Computed values

Task: estimate the LAK on r²SCAN geometries result for an O atom (neighbours In at 2.08 Å (which has 5 O), In at 2.10 Å (4 O), In at 2.17 Å (6 O); 2.85 Å from the defect) at an O vacancy (charge 0; the missing O was bonded to 1 In, 1 Ga and 2 Zn; nearest metals Ga at 1.7 Å, Zn at 1.7 Å, In at 2.6 Å, Zn at 2.8 Å and Ga at 3.7 Å) in a-InGaZnO4 (cooling rate 3 K/ps) (remark: such values missed their lab check; a learned potential made the glass).
Answer: nuclear quadrupole coupling constant C_Q of ¹⁷O 3.70 MHz and quadrupolar asymmetry parameter ηQ 0.07

Task: estimate the DFT-r2SCAN result for an O atom (bonded to 2 In and 1 Ga at 1.85 to 2.22 Å) in amorphous indium gallium oxide with an atomic In:Ga ratio of 3:1 (defect-free, melt-quenched sample 2) (remark: such values missed their lab check; a learned potential made the glass).
Answer: nuclear quadrupole coupling constant C_Q of ¹⁷O -4.70 MHz and quadrupolar asymmetry parameter ηQ 0.47

Q: What does DFT-r2SCAN give for an O atom (bonded to 2 In and 2 Zn at 1.95 to 2.17 Å) in amorphous In-Ga-Zn oxide (In:Ga:Zn = 5:1:3) (defect-free, quenched sample 2) (remark: such values missed their lab check; a learned potential made the glass)?
A: The nuclear quadrupole coupling constant C_Q of ¹⁷O is -1.80 MHz and the quadrupolar asymmetry parameter ηQ is 0.44.

Q: What does LAK on r²SCAN geometries give for an O atom (bonded to 1 In and 2 Ga; 3.81 Å from the defect) at an O vacancy holding one H (charge -1; as H on metal; the missing O was bonded to 3 In; nearest metals In at 1.7 Å, In at 2.1 Å, In at 2.3 Å, Ga at 3.0 Å and Zn at 3.1 Å) in amorphous In-Ga-Zn oxide (In:Ga:Zn = 4:2:3) (remark: such values missed their lab check; a learned potential made the glass; it may ionize in a larger cell; metals trap two of the electrons, and in HSE06 such forms are almost never as stable as charge +1)?
A: The nuclear quadrupole coupling constant C_Q of ¹⁷O is 4.74 MHz.